Simulation summary

Formula, Symmetry, Case, Method, Result, experimental value
Mo3Te3S, R-3, -, r²SCAN+D4, mean atomic volume 24.4 Å^3/atom, -
cobalt metavanadate (CoV2O6), C2, -, r²SCAN+U, ρ_calc 2.86 g/cc, -
RbCrCl3, C2/c, temperature: 800, "PET-OMat, by classical dynamics at 300 K", linear thermal expansion coefficient at 300 K from molecular dynamics with a universal interatomic potential 48.1 ×10⁻⁶ K⁻¹, -
HfCu intermetallic, Pm-3m, -, DFT-PBE, compression modulus 126 GPa, -
Li2LaPd2 intermetallic, I4/mmm, -, r²SCAN+rVV10, formation energy from the elements -0.52 eV atom⁻¹, -
famatinite Cu3SbS4, I-42m, -, DFT-HSE06, "theoretical smallest direct band-gap energy Eg,dir 0.83 eV; theoretical band gap in the presence of spin-orbit coupling 0.81 eV; ρ_calc 4.64 g/cc", "band gap 0.74 eV (famatinite, 298 K), density 4.635 g/cm³ (famatinite, 300 K)"
strontium copper phosphide SrCu4P2, R-3m, -, r²SCAN+rVV10, mean atomic volume 15.4 Å^3/atom, -
cesium niobium sulfide CsNb3S6, P-62m, -, DFT-r2SCAN, mean atomic volume 26.3 Å^3/atom, -